DFT results

formula; space group; theory; result
TlPd5Sb; P4/mmm, No. 123; r²SCAN; "interband part of Im ε(ω) at a photon energy of 0.5 eV 24; interband part of Im ε(ω) at a photon energy of 0.75 eV 47; interband part of Im ε(ω) at a photon energy of 1 eV 84; interband part of Im ε(ω) at a photon energy of 1.25 eV 49; interband part of Im ε(ω) at a photon energy of 1.5 eV 40; interband part of Im ε(ω) at a photon energy of 2 eV 21"
β-AlLi; -; r²SCAN; "interband part of Im ε(ω) at a photon energy of 3 eV 29; interband part of Im ε(ω) at a photon energy of 5 eV 2.5"
Pt14MoNb; P4/mmm, No. 123; r²SCAN; "interband part of Im ε(ω) at a photon energy of 0.5 eV 105; interband part of Im ε(ω) at a photon energy of 0.75 eV 91; interband part of Im ε(ω) at a photon energy of 1 eV 90; interband part of Im ε(ω) at a photon energy of 1.25 eV 71; interband part of Im ε(ω) at a photon energy of 1.5 eV 57; interband part of Im ε(ω) at a photon energy of 2 eV 35"
Al2Cu; I4/mmm, No. 139; r²SCAN; "interband part of Im ε(ω) at a photon energy of 0.5 eV 123; interband part of Im ε(ω) at a photon energy of 0.75 eV 58; interband part of Im ε(ω) at a photon energy of 1 eV 30; interband part of Im ε(ω) at a photon energy of 1.25 eV 16; interband part of Im ε(ω) at a photon energy of 1.5 eV 12; interband part of Im ε(ω) at a photon energy of 2 eV 12"
Al4Pt2Ni3; C2/m, No. 12; r²SCAN; "interband part of Im ε(ω) at a photon energy of 3 eV 10; interband part of Im ε(ω) at a photon energy of 5 eV 7.6"
Ti4CSb; C2/c, No. 15; r²SCAN; "interband part of Im ε(ω) at a photon energy of 3 eV 14; interband part of Im ε(ω) at a photon energy of 5 eV 9.3"
Y4SnC2Bi; P-6m2; r²SCAN; "interband part of Im ε(ω) at a photon energy of 0.5 eV 7.5; interband part of Im ε(ω) at a photon energy of 0.75 eV 28; interband part of Im ε(ω) at a photon energy of 1 eV 9.8; interband part of Im ε(ω) at a photon energy of 1.25 eV 16; interband part of Im ε(ω) at a photon energy of 1.5 eV 19; interband part of Im ε(ω) at a photon energy of 2 eV 14"
Rh6SrSe8; R-3, No. 148; r²SCAN; "interband part of Im ε(ω) at a photon energy of 3 eV 9.3; interband part of Im ε(ω) at a photon energy of 5 eV 5.1"
SnGaPdCa; R3m, No. 160; r²SCAN; "interband part of Im ε(ω) at a photon energy of 0.5 eV 36; interband part of Im ε(ω) at a photon energy of 0.75 eV 23; interband part of Im ε(ω) at a photon energy of 1 eV 21; interband part of Im ε(ω) at a photon energy of 1.25 eV 21; interband part of Im ε(ω) at a photon energy of 1.5 eV 16; interband part of Im ε(ω) at a photon energy of 2 eV 13"
Ga2In2Pd3; Immm, No. 71; r²SCAN; "interband part of Im ε(ω) at a photon energy of 3 eV 11; interband part of Im ε(ω) at a photon energy of 5 eV 7.3"
Ga2AuY; Cmcm, No. 63; r²SCAN; "interband part of Im ε(ω) at a photon energy of 3 eV 17; interband part of Im ε(ω) at a photon energy of 5 eV 7.8"
SnCo4Zr; F-43m, No. 216; r²SCAN; "interband part of Im ε(ω) at a photon energy of 3 eV 17; interband part of Im ε(ω) at a photon energy of 5 eV 9.2"